Al2 Mg1 Zr1 [P4/mmm, #123] was studied in DFT-r2SCAN, where its L* value equals 79, its CIELAB red-green coordinate a* equals -2, its b* coordinate in CIELAB colour space equals 5 and its chroma in the CIE L*a*b* colour space equals 5.